Simulation summary

At the HSE06 level, a hydrogen–indium defect pair (H_i–In_Hf) in m-HfO2 (charge +1, spin 1/2, about C1 symmetry, nucleus: Hf with 7 O at 2.05 to 2.27 Å, 2.11 Å from the atom with the most spin) (remark: the isotropic part lacks core polarization) shows a ¹⁷⁷Hf Fermi contact hyperfine interaction of -16.1 MHz and a ¹⁷⁷Hf anisotropic hyperfine parameter b (A∥ = a + 2b) of -0.66 MHz.

According to r2SCAN on HSE06 geometries, a bismuth substitutional on hafnium (Bi_Hf) in zircon-type HfSiO4 (charge 0, spin 1/2, about D2d symmetry, nucleus: Hf with 8 O at 2.10 to 2.29 Å, 3.65 Å from the atom with the most spin, mean of 4 alike) (remark: the isotropic part lacks core polarization) has a ¹⁷⁷Hf Fermi contact hyperfine interaction of -4.38 MHz and a ¹⁷⁷Hf anisotropic hyperfine parameter b (A∥ = a + 2b) of -0.15 MHz.

According to r2SCAN on HSE06 geometries, a scandium–scandium defect pair (Sc_Hf–Sc_Hf) in ZrHfO4 (space group Pc, no. 7) (polar orthorhombic phase, Hf and Zr in alternate (001) planes, charge -1, spin 1/2, about C1 symmetry, nucleus: Hf with 7 O at 2.03 to 2.28 Å, 4.67 Å from the atom with the most spin) (remark: this charge is never the stable one; the isotropic part lacks core polarization) has a ¹⁷⁷Hf Fermi contact hyperfine interaction of 5.01 MHz and a ¹⁷⁷Hf anisotropic hyperfine parameter b (A∥ = a + 2b) of 1.33 MHz.